Simulation summary

LaMnCuGe2 [I-4m2] was studied in r2SCAN, where its mean Bader atomic volume of lanthanum equals 22.0 Å^3, its mean Bader atomic volume of manganese equals 13.9 Å^3, its mean Bader atomic volume of copper equals 15.3 Å^3 and its mean Bader atomic volume of germanium equals 21.7 Å^3.

orthorhombic Sc-Ir-Zn compound Sc$_6$IrZn$_5$ [Cmmm] was studied in r2SCAN, where its bulk modulus K equals 93 GPa.

orthorhombic ScHfSi$_2$ (scandium hafnium silicide) [Amm2] was studied in r2SCAN, where its magnitude of e²qQ/h at the Hf site equals 265 MHz and its max. NQR freq. (Hf) equals 54.4 MHz.

trigonal AlSnTaO$_6$ (aluminum tin tantalum oxide) [P$\bar{3}$1c] was studied in r2SCAN shifted to the HSE06 gap, where its direct absorption onset at α = 1 μm⁻¹ equals 5.14 eV, its calculated excess of the optical onset over the energy gap equals 0.77 eV, its direct absorption onset at α = 10 μm⁻¹ equals 5.38 eV, its coefficient of direct absorption for 589 nm light equals 0.00 per μm and its ideal solar cell efficiency for a 0.5 μm thick absorber with direct absorption only equals 0.0 %.

RbSr2BiO5 [Immm] was studied in r2SCAN, where its calculated direct gap E$_g$^dir equals 1.88 eV and its calculated band gap in the presence of spin-orbit coupling equals 1.85 eV.

triclinic C$_{12}$H$_{18}$BBrN$_3$P [P$\bar{1}$] was studied in r2SCAN+rVV10, where its B/G ratio equals 2.79, its longitudinal acoustic velocity equals 2.96 km s⁻¹, its transverse sound velocity equals 1.46 km s⁻¹, its average speed of sound equals 1.64 km s⁻¹, its Debye temp. equals 226 K and its κ$_L$,min equals 0.70 W/mK.

hexagonal Nb$_4$ZnC$_2$As [P$\bar{6}$m2] was studied in r2SCAN, where its density of electronic states at ε$_F$ equals 0.33 per eV per atom.

Within r2SCAN, cubic Hf-Au-Ga compound Hf$_6$AuGa [Pm$\bar{3}$] is found to have a nearest-neighbour spacing d(Hf–Hf) of 2.70 angstrom, a minimum Hf–Au interatomic distance of 3.03 angstrom and a minimum Hf–Ga interatomic distance of 3.04 angstrom.

Within r2SCAN, hexagonal K$_2$RhO$_3$ (potassium rhodium oxide) [P6$_3$/mcm] is found to have an energy above the ground-state hull of 2 meV atom⁻¹, an E$_{coh}$ of 3.90 eV per atom and a calculated density of 4.39 g/cm^3.

KCaNb2O6F [Imma] was studied in r2SCAN, where its magnitude of e²qQ/h at the Ca site equals 6.40 MHz, its max. NQR freq. (Ca) equals 1.37 MHz, its principal EFG component V$_{zz}$ at the F site equals 1.38 ×10²¹ V/m² and its (V$_{xx}$ − V$_{yy}$)/V$_{zz}$ at the F site equals 0.27.

Within r2SCAN+rVV10, monoclinic Na$_2$CaRuCl$_8$ (sodium calcium ruthenium chloride) [P2/m] is found to have a minimum Ru–Cl interatomic distance of 2.31 angstrom, a minimum Ca–Cl interatomic distance of 2.61 angstrom and a minimum Na–Cl interatomic distance of 2.64 angstrom.

Within r2SCAN, orthorhombic Zr-Mn-Bi compound Zr$_4$MnBi [Pnma] is found to have a net magnetic moment μ of 0.0 μ_B/atom.

cubic Nb-Mn-Sn compound Nb$_6$MnSn [Pm$\bar{3}$] was studied in r2SCAN, where its absolute value of the spin moment μ$_S$ at the Nb site (SOC included) equals 0.21 μB, its absolute value of the spin moment μ$_S$ at the Mn site (SOC included) equals 3.44 μB and its total spin moment (SOC included) equals 1.12 μB per formula unit.

AsTe2 [C2/m] was studied in r2SCAN+rVV10, where its color coordinate L* equals 83, its CIE a* equals 0.00, its CIE b* equals -3 and its colour coordinate C* (CIELAB) equals 3.

monoclinic Na3AsBr6 [P21/c] was studied in r2SCAN+rVV10 shifted to the HSE06 gap, where its long-wavelength index of refraction equals 2.09, its high-frequency dielectric constant ε$_∞$ equals 4.39, its index of refraction at 589 nm equals 2.21, its static electronic birefringence equals 0.014, its Δn at 589 nm equals 0.022 and its V$_d$ equals 12.

Within r2SCAN, trigonal Zn-Al compound Zn$_2$Al$_7$ [P$\bar{3}$1m] is found to have an unscreened plasma energy of the conduction electrons of 11.13 eV, a lowest plasmon energy ħω_pl of 15.67 eV, a plasmonic FOM (−Re ε/Im ε) at 633 nm of 1.4, a solar absorptance of an opaque sample of 10 %, a luminous transmittance T$_{lum}$ for a 10 nm thin film of 8 % and a width of the hyperbolic frequency range of 0.00 eV.

orthorhombic Ti-Ta-Ru compound Ti$_3$TaRu$_4$ [Pmmm] was studied in r2SCAN, where its shear modulus G equals 119 GPa, its Young's modulus E equals 307 GPa, its Poisson's coefficient ν equals 0.29, its calculated density equals 10.3 g/cm^3, its bulk modulus B equals 241 GPa and its universal anisotropy index A^U equals 0.26.

Within r2SCAN shifted to the HSE06 gap, orthorhombic MnWN$_2$ (manganese tungsten nitride) [Pbcm] is found to have a refractive index at 589 nm for light polarized along a of 4.79, a refractive index along the b axis at 589 nm of 4.48 and a n (E ∥ c, λ = 589 nm) of 4.35.

BaOs2O8 [C2/m] was studied in r2SCAN+rVV10 shifted to the HSE06 gap, where its long-wavelength index of refraction equals 2.17, its high-frequency dielectric constant ε$_∞$ equals 4.73, its index of refraction at 589 nm equals 2.22, its static electronic birefringence equals 0.183, its Δn at 589 nm equals 0.164 and its direct absorption onset at α = 1 μm⁻¹ equals 1.72 eV.

Within r2SCAN+rVV10, C14H9ClN2O2S [P-1] is found to have a hole effective mass at 12° from [10$\bar{1}$] of 8.5 m_0 and a hole mass m$_h$ at 10° off the b-axis of 40 m_0.

Within r2SCAN, monoclinic La-Zn-Sn compound La$_3$ZnSn$_3$ [C2/m] (remark: metallic, and in good metals electrons carry most of the heat) is found to have a B/G ratio of 1.82, a longitudinal acoustic velocity of 3.87 km s⁻¹, a transverse sound velocity of 2.18 km s⁻¹, an average speed of sound of 2.42 km s⁻¹, a Debye temp. of 234 K and a κ$_L$,min of 0.48 W/mK.

rhombohedral Zr-Ta-V compound Zr$_3$TaV$_8$ [R3m] was studied in r2SCAN, where its ρλ product along the least favorable axis equals 18.7 ×10⁻¹⁶ Ω m² and its degree of spin polarization of the current equals 38 %.

C14 TiCr$_2$ [P6$_3$/mmc] was studied in r2SCAN, where its imaginary dielectric function ε$_2$ (interband only) at 0.5 eV equals 39, its imaginary dielectric function ε$_2$ (interband only) at 0.75 eV equals 65, its imaginary dielectric function ε$_2$ (interband only) at 1 eV equals 58, its imaginary dielectric function ε$_2$ (interband only) at 1.25 eV equals 50, its imaginary dielectric function ε$_2$ (interband only) at 1.5 eV equals 50 and its imaginary dielectric function ε$_2$ (interband only) at 2 eV equals 34.

orthorhombic Fe-Pt compound FePt$_5$ [Cmmm] was studied in r2SCAN (remark: metallic, and in good metals electrons carry most of the heat), where its κ$_e$ at room temperature (Wiedemann–Franz, PBEsol) equals 52 W/mK, its B/G ratio equals 2.81, its longitudinal acoustic velocity equals 4.42 km s⁻¹, its transverse sound velocity equals 2.17 km s⁻¹, its average speed of sound equals 2.44 km s⁻¹, its Debye temp. equals 295 K and its κ$_L$,min equals 0.80 W/mK.